Simulation summary

[optB88-vdW] Ca₂SnTe₃ (No. 164): mean atomic volume = 33.1 A^3/atom
[r2SCAN meta-GGA] Sc4PSe3 (Pm-3m), +1% biaxial strain in the (111) plane: mean atomic volume = 20.1 A^3/atom